DFT results

Within PBEsol, Cr3Si-type Mo3Sn is found to have a net moment of 0.00 μB per atom. Within r²SCAN+rVV10, Y2ZnSe4 [#63] is found to have a net moment of 0.00 μB per atom. W6Mo3Se26S16 [#143] was studied in HSE06+D3, where its net moment equals 0.00 μB per atom. Lu6Zr13N20 [#166] was studied in r²SCAN, where its net moment equals 0.00 μB per atom. Ba2La5As3S4 [#139] was studied in r²SCAN, where its net moment equals 0.00 μB per atom. Within r²SCAN, V5S8 [C2/m] (remark: the magnetic order is undecided) is found to have a net moment of 0.10 μB per atom. Cu4MgO5 [#87] was studied in r²SCAN, where its net moment equals 0.00 μB per atom. Within r²SCANh, Ru2HfSi [Fm-3m] is found to have a net moment of 0.00 μB per atom. LaSc(BO3)2 [#2] was studied in r²SCAN, where its net moment equals 0.00 μB per atom. Within r²SCAN, La2Ag2Ti2GeO10 [#139] is found to have a net moment of 0.00 μB per atom. MgRhSi [Pnma] was studied in r²SCAN, where its net moment equals 0.00 μB per atom. CaNi2O2 [#164] was studied in r²SCAN, where its net moment equals 0.00 μB per atom. La5ThAlGe5 [P21/m] was studied in PBEsol, where its net moment equals 0.00 μB per atom. Within r²SCAN+rVV10, Cs2CaSnI6 [#14] is found to have a net moment of 0.00 μB per atom. Li2CaHf2N4 [#166] was studied in r²SCAN+rVV10, where its net moment equals 0.00 μB per atom. Within r²SCAN+rVV10, NaGaSb2 [#136] is found to have a net moment of 0.00 μB per atom.